Computed values

| Crystal | Symmetry | Case | Method | Remark | Result |
|---|---|---|---|---|---|
| Ta(CH<sub>3</sub>)<sub>3</sub>(NH)Cl<sub>2</sub>(ads) → Ta(CH<sub>3</sub>)<sub>3</sub>Cl<sub>2</sub>(ads) + NH(ads) on ε-TaN(10-11) (N termination) | - | - | RPBE//rev-vdW-DF2 | this method puts whole depositions too far uphill | reaction energy (each species adsorbed separately) -1.29 eV |
| boron-doped R3m InGaZnO<sub>4</sub> with a dopant concentration of 1.4×10²¹ cm⁻³ (11.1% of the indium sites) | - | host crystal with unmixed Ga and Zn layers at its undoped r2SCAN lattice constants, regularly spaced neutral dopants on sites with mirror symmetry only, without spin-orbit effects | TASK on r²SCAN geometries | not checked against measurements; another form is close in energy, and other methods may prefer it | dopant scattering potential for electrons (rms matrix element times cell volume, between states 0.73 Å⁻¹ apart and 1.51 eV from the band edge) 85 eV Å³ |
| hydroxylated (101) surface of α-cristobalite SiO<sub>2</sub>, 4.9 OH nm⁻², all single silanols | - | reaction O-VOCl2* + H → O-VOCl* + HCl (ligand's removal by a hydrogen atom; following O-H* + VOCl3 → O-VOCl2* + HCl; the grafted V is bonded to one O of the surface), periodic surface cell, 1.63 nm² | transition-state theory on HSE06-D3(BJ)//r²SCAN+rVV10 | not checked against measurements | log10 of the rate of crossing the barrier in s⁻¹ (from the gas at 1 Torr, per free site, 100 °C) 5.0; log10 of the rate of crossing the barrier in s⁻¹ (from the gas at 1 Torr, per free site, 200 °C) 5.3; log10 of the rate of crossing the barrier in s⁻¹ (from the gas at 1 Torr, per free site, 300 °C) 5.5; log10 of the rate of crossing the barrier in s⁻¹ (from the gas at 1 Torr, per free site, 400 °C) 5.6 |
| CO adsorbed on Al/Cu-terminated θ-CuAl<sub>2</sub>(101) | - | - | rev-vdW-DF2 | this method missed its lab check on binding energies | harmonic free energy of adsorption at 10 Pa (200 °C) 0.49 eV; harmonic free energy of adsorption at 10 Pa (300 °C) 0.73 eV; harmonic free energy of adsorption at 10 Pa (400 °C) 0.98 eV |
| polar o-Hf<sub>0.5</sub>Zr<sub>0.5</sub>O<sub>2</sub> with 3.12% of the cations replaced by Be and 1.56% of the O sites left vacant as compensation | - | (111) layer under equibiaxial strain of 0%, one Zr<sub>16</sub>Hf<sub>15</sub>BeO<sub>63</sub> special quasi-random cell, domain-wall-free switching through Pbcm with oxygen displaced across the cation layers | HSE06 on r²SCAN+rVV10 geometries | not checked against measurements | switching barrier 174.1 meV per formula unit |
| monoclinic HfO2 | P21/c | S on O's site next to Ta on Hf's site, charge -1, spin 1, on the O site with 3 Hf at a mean 2.08 Å, about C1 symmetry, nucleus: S with 1 Ta at 2.33 Å, 3 Hf at 2.37 to 3.07 Å and 1 O at 2.68 Å, part of the defect, 2.33 Å from the atom with the most spin | DFT-HSE06 | the isotropic part lacks core polarization | principal ³³S hyperfine value (smallest in size) -5.89 MHz; principal ³³S hyperfine value (middle in size) -6.57 MHz; principal ³³S hyperfine value (largest in size) -8.11 MHz |
| gaseous AlH2(SMe) | - | name: dihydrido(methanethiolato)aluminium | binary-encounter-Bethe (BEB) theory on G0W0 levels//ωB97X-D3(BJ) | this method missed its lab check | peak total electron-impact ionization cross section 11.3 Å² |
| gas-phase reaction of Rh(hfac)(CO)<sub>2</sub> with HCl to give RhH(hfac)Cl(CO)<sub>2</sub> | - | hfac: hexafluoroacetylacetonate | r²SCAN-D4//ωB97X-D3(BJ) | the same calculation in ωB97M-V missed its lab check on activation energies | activation enthalpy at 298 K (from separated reactants, singlet path) 65.6 kJ/mol |
| alpha-aluminium oxide | R-3c | interstitial Pt atom (Pt<sub>i</sub>), spin state with total moment 0 μB for defect charge 0 and 1 μB for defect charge -1, metastable form of the defect at charge 0 | DD-r²SCAN | one charge is never the lowest (negative U) | transition level above valence band (0/-1) 7.63 eV; transition level below conduction band (0/-1) 2.52 eV |
| α-germanium | - | H at a substitutional site (H<sub>Ge</sub>), q = -3, H displaced from the lattice site on relaxation, similar to a vacancy–interstitial complex | PBEsol (partly with r²SCAN force constants) + T-matrix | not checked against measurements; rough, as its electronic state depends on the k-points; the host's gap nearly or wholly closes in this functional; rough, as an atom is too loosely held to be harmonic; sensitive to a small gap between the defect's levels | lowest resonant phonon-scattering frequency (sharp or broad, from the scattering phase shifts) 1.1 THz |
| magnesium monoxide | Fm-3m | N–N defect pair (N<sub>O</sub>–N<sub>O</sub>), charge +1, spin 1/2, about D2h symmetry, nucleus: Mg with 5 O at 2.07 to 2.12 Å and 1 N at 2.25 Å, 2.25 Å from the atom with the most spin, mean of 4 alike | DD-PBE0 on HSE06 geometries | this charge is never the stable one; the isotropic part lacks core polarization | isotropic ²⁵Mg hyperfine coupling a -7.83 MHz; axial ²⁵Mg hyperfine coupling b (A∥ = a + 2b) -1.13 MHz |
| polar o-HfO<sub>2</sub> with 6.25% of the cations replaced by Eu and 1.56% of the O sites left vacant as compensation | - | unstressed, one Hf<sub>30</sub>Eu<sub>2</sub>O<sub>63</sub> SQS, uniform polarization inversion, SA-type oxygen displacement across the cation planes, Pbcm structure on the path | DFT-PBEsol | not checked against measurements | switching barrier 159.0 meV per formula unit; energy of the reversed state relative to the start, with the dopants left in place 3.7 meV per formula unit; spontaneous polarization (half the charge switched along c) 66.9 μC/cm² |
| breaking of the silicon-silicon bond in SiF<sub>3</sub>-SiH(SiH<sub>3</sub>)<sub>2</sub> (a molecular model of silicon) by the F⁻ ion in water | - | 3 extra explicit H2O, [etchant] = 1 M, associative pathway | DLPNO-CCSD(T)/CBS//B3LYP-D4 plus ωB97M-V/SMD solvation | this method missed its lab check | Gibbs energy of the first intermediate relative to the separated reactants (adduct, 25 °C) -24.0 kJ/mol; Gibbs energy of the second transition state relative to the separated reactants (Si-O forms, 25 °C) 0.7 kJ/mol; Gibbs energy of the second intermediate relative to the separated reactants (adduct, 25 °C) -0.5 kJ/mol; Gibbs energy of the third transition state relative to the separated reactants (Si-Si breaks, 25 °C) 37.1 kJ/mol; Gibbs energy of the third intermediate relative to the separated reactants (with the bond broken and a new group on the center, 25 °C) 15.1 kJ/mol; Gibbs energy of the product complex relative to the separated reactants (25 °C) -122.3 kJ/mol |
| silicon dangling bond with three silicon neighbors after chlorine addition, close to the interface of HfSiO<sub>4</sub> with Si(001) | - | bottom interface Si(001)/HfSiO<sub>4</sub>, no. 2, 0.6 Å on the Si side | DFT-r2SCAN | one site in one model; shallow levels aren't counted; a lower structure may be missing | stable charge across the gap of Si 0.00 e |
| amorphous oxide with a metal composition of In:Ga:Zn = 1:4:1 | - | O atom (bonded to 1 In and 2 Ga; 3.95 Å from the defect) at interstitial H (charge +1; as a hydroxyl; nearest metals Ga at 2.3 Å, In at 2.5 Å, In at 2.5 Å, Ga at 2.6 Å and Ga at 2.8 Å) | HSE06 on r²SCAN geometries | such values missed their lab check; a learned potential made the glass | quadrupole coupling C_Q of ¹⁷O 5.60 MHz |
| Se vacancy–H complex near the amorphous Al<sub>2</sub>O<sub>3</sub>/monolayer WSe<sub>2</sub> interface | - | within 1L WSe<sub>2</sub>, 1.6 Å away from interface no. 1 | HSE06+D3(BJ) | one site in one model; the passivant doesn't stay bonded at the defect; includes a wider rearrangement of the stack; the defect moves or rebonds away from this site; its depth differs with its charge; this method missed its lab check | transition level above valence band of monolayer WSe2 (+1/0) 0.99 eV; transition level above valence band of monolayer WSe2 (0/-1) 1.20 eV |
| reaction Ti(CH3)Cl3* → Ti(CH2)Cl3* + H* on Al-terminated γ-TiAl(110) precovered with 3.7 CH3CH(CH2)CH3 per nm² | - | cell cross-section 1.37 nm^2 | RPBE//rev-vdW-DF2 | the barrier may be too high, as the path starts above the reactants' lowest state; the surface itself rearranges; the layer rearranges into a higher form than its reference, and a lower one may exist; may include a further rebuilding of the surface | energy of the transition state less that on the clean surface, both relative to the gas 2.20 eV |
| the reaction Ti(CH3C(CH3)O)* → Ti* + CH3C(CH3)O* on Si/Ti-terminated Ti5Si3(0001) | - | - | harmonic transition-state theory on rev-vdW-DF2 | this method missed its lab check on barriers | log10 of the forward rate constant in s⁻¹ (200 °C) 6.7; log10 of the forward rate constant in s⁻¹ (300 °C) 7.7; log10 of the forward rate constant in s⁻¹ (400 °C) 8.4 |
| fully strained Si<sub>0.5</sub>Ge<sub>0.5</sub> on Si(001) | - | Si atom (bonded to 1 H at 1.56 Å and 3 Si at 2.33 to 2.34 Å; bonded to the added H; 0.9 Å into the Si from the interface) at interstitial H (charge +1; at the interface) in a stack | DFT-HSE06 | one small model of the interface | intrinsic-atomic-orbital (IAO) charge of Si (ground state) 0.21 e |
| the reaction HCOOH* → HCO* + OH* on Mo(110) precovered with 2.3 (Cp) per nm² | - | 1.75 nm² cell | rev-vdW-DF2 | this method missed its lab check on clean surfaces' barriers; any barrier to entering the layer is left out | energy of the transition state relative to the gas-phase reactant -1.48 eV |
| Zn/Si co-substituted AlN in the layered hexagonal phase, kept flat, with cation-site fractions of 16.7% and 16.7%, respectively | - | on a wurtzite-phase (0001) template at -3% epitaxial strain, single quasirandom Al<sub>32</sub>Zn<sub>8</sub>Si<sub>8</sub>N<sub>48</sub> supercell | DFT (LDA) | not checked against measurements | energy relative to the wurtzite film 682.0 meV per formula unit |
| α-gallium mononitride | - | interstitial Rh atom (Rh<sub>i</sub>), charge +2, spin 1/2, about Cs symmetry, nucleus: Ga with 4 N at 1.94 Å, 4.19 Å from the atom with the most spin | DD-PBE0 on HSE06 geometries | the isotropic part lacks core polarization | isotropic ⁶⁹Ga hyperfine coupling a 156 MHz; axial ⁶⁹Ga hyperfine coupling b (A∥ = a + 2b) 13.1 MHz |
| amorphous oxide with a metal composition of In:Ga:Zn = 5:1:6 | - | In atom (bonded to 6 O; 3.77 Å from the defect) at an O vacancy (charge 0; the missing O was bonded to 1 In and 2 Zn; nearest metals In at 1.3 Å, Zn at 1.7 Å, Zn at 2.7 Å, Zn at 2.8 Å and Zn at 3.2 Å) | HSE06 on r²SCAN geometries | such values missed their lab check, which had only other elements; a learned potential made the glass; includes a lasting rearrangement of the glass | quadrupole coupling C_Q of ¹¹⁵In 129 MHz |
| bare Ni(111) surface | - | Cl atom (in Cl4Mo; bonded to Mo, and to Ni of the surface; one of 2 alike) of the adsorbed product of the step MoCl5 → MoCl4* + Cl*, coverage = 1.20/nm2 | PBEsol ΔSCF on r²SCAN+rVV10 geometries | its lab check passed, but had no case like this; the product may have lower forms | core-level Cl 2p3/2 binding energy (from the Fermi level, calibrated to one measured line) 198.42 eV |